We ran scalar-relativistic r²SCAN on an isolated pair of neutral Mo atoms (lowest electronic state found, spin-unrestricted) (remark: spin-contaminated, so the true ground state's may differ) and found that its net number of unpaired spins (0.4 Å apart) is 0.00, its net number of unpaired spins (0.8 Å apart) is 0.00, its net number of unpaired spins (1.1 Å apart) is 0.00, its net number of unpaired spins (1.2 Å apart) is 0.00, its net number of unpaired spins (1.3 Å apart) is 0.00 and its net number of unpaired spins (1.4 Å apart) is 0.00.
When an isolated Co⁰–Pb⁰ atom pair (lowest state identified, spin-unrestricted SCF) is calculated with scalar-relativistic MP2 (remark: less sure, as one determinant describes the pair poorly; unlike r2SCAN's), the net number of unpaired spins (1.3 Å apart) is 3, the net number of unpaired spins (2 Å apart) is 3 and the net number of unpaired spins (2.2 Å apart) is 3.
When an isolated pair of neutral Na and P atoms (lowest electronic state found, spin-unrestricted) is calculated with scalar-relativistic PBE0 (remark: unlike r2SCAN's), the net number of unpaired spins (0.15 Å apart) is 0.00.
When a system of two uncharged Be atoms in free space (lowest state identified, spin-unrestricted SCF) is calculated with scalar-relativistic r²SCAN, the net number of unpaired spins (0.25 Å apart) is 2, the net number of unpaired spins (0.3 Å apart) is 2, the net number of unpaired spins (0.35 Å apart) is 2, the net number of unpaired spins (0.4 Å apart) is 2, the net number of unpaired spins (0.45 Å apart) is 2 and the net number of unpaired spins (0.5 Å apart) is 2.
We ran scalar-relativistic r²SCAN on an isolated B⁰–O⁰ atom pair (lowest state identified, spin-unrestricted SCF) and found that its net number of unpaired spins (0.25 Å apart) is 1, its net number of unpaired spins (0.3 Å apart) is 1, its net number of unpaired spins (0.35 Å apart) is 1, its net number of unpaired spins (0.4 Å apart) is 1, its net number of unpaired spins (0.45 Å apart) is 1 and its net number of unpaired spins (0.5 Å apart) is 1.
We ran scalar-relativistic ωB97M-V on an isolated pair of neutral V and Xe atoms (lowest electronic state found, spin-unrestricted) (remark: unlike r2SCAN's) and found that its net number of unpaired spins (3 Å apart) is 3.
We ran scalar-relativistic LDA on an isolated pair of neutral Ar and Hf atoms (lowest electronic state found, spin-unrestricted) (remark: unlike r2SCAN's) and found that its net number of unpaired spins (0.4 Å apart) is 0.00, its net number of unpaired spins (1 Å apart) is 0.00, its net number of unpaired spins (1.1 Å apart) is 2, its net number of unpaired spins (1.2 Å apart) is 2, its net number of unpaired spins (1.3 Å apart) is 2 and its net number of unpaired spins (1.4 Å apart) is 2.
When an isolated Zn⁰–Hf⁰ atom pair (lowest state identified, spin-unrestricted SCF) is calculated with scalar-relativistic MP2 (remark: unlike r2SCAN's), the net number of unpaired spins (1.4 Å apart) is 0.00.
We ran scalar-relativistic PBE0 on an isolated N⁰–Ta⁰ atom pair (lowest state identified, spin-unrestricted SCF) (remark: unlike r2SCAN's) and found that its net number of unpaired spins (0.8 Å apart) is 2.
When an isolated pair of neutral Rh and I atoms (lowest electronic state found, spin-unrestricted) is calculated with scalar-relativistic LDA (remark: unlike r2SCAN's), the net number of unpaired spins (0.5 Å apart) is 2.
When an isolated Ne⁰–Tl⁰ atom pair (lowest state identified, spin-unrestricted SCF) is calculated with scalar-relativistic r²SCAN, the net number of unpaired spins (1.2 Å apart) is 1, the net number of unpaired spins (1.3 Å apart) is 1, the net number of unpaired spins (1.4 Å apart) is 1, the net number of unpaired spins (1.5 Å apart) is 1, the net number of unpaired spins (1.6 Å apart) is 1 and the net number of unpaired spins (1.8 Å apart) is 1.
When an isolated pair of neutral Be and Cd atoms (lowest electronic state found, spin-unrestricted) is calculated with scalar-relativistic r²SCAN, the net number of unpaired spins (0.125 Å apart) is 2, the net number of unpaired spins (0.15 Å apart) is 2, the net number of unpaired spins (0.2 Å apart) is 2, the net number of unpaired spins (0.25 Å apart) is 2, the net number of unpaired spins (0.3 Å apart) is 2 and the net number of unpaired spins (0.35 Å apart) is 2.
When an isolated He⁰–Cd⁰ atom pair (lowest state identified, spin-unrestricted SCF) is calculated with scalar-relativistic LDA (remark: unlike r2SCAN's), the net number of unpaired spins (0.3 Å apart) is 0.00.
When an isolated Cu⁰–Zr⁰ atom pair (lowest state identified, spin-unrestricted SCF) is calculated with scalar-relativistic r²SCAN, the net number of unpaired spins (0.6 Å apart) is 5, the net number of unpaired spins (0.7 Å apart) is 3, the net number of unpaired spins (0.8 Å apart) is 3, the net number of unpaired spins (0.9 Å apart) is 3, the net number of unpaired spins (1 Å apart) is 3 and the net number of unpaired spins (1.1 Å apart) is 3.
We ran scalar-relativistic r²SCAN on an isolated Zr⁰–Tl⁰ atom pair (lowest state identified, spin-unrestricted SCF) and found that its net number of unpaired spins (1.4 Å apart) is 5, its net number of unpaired spins (1.5 Å apart) is 5, its net number of unpaired spins (1.6 Å apart) is 3, its net number of unpaired spins (1.8 Å apart) is 3, its net number of unpaired spins (2 Å apart) is 3 and its net number of unpaired spins (2.2 Å apart) is 5.
When an isolated Ca⁰–Cd⁰ atom pair (lowest state identified, spin-unrestricted SCF) is calculated with scalar-relativistic CCSD(T) (remark: unlike r2SCAN's), the net number of unpaired spins (2.2 Å apart) is 0.00 and the net number of unpaired spins (2.4 Å apart) is 0.00.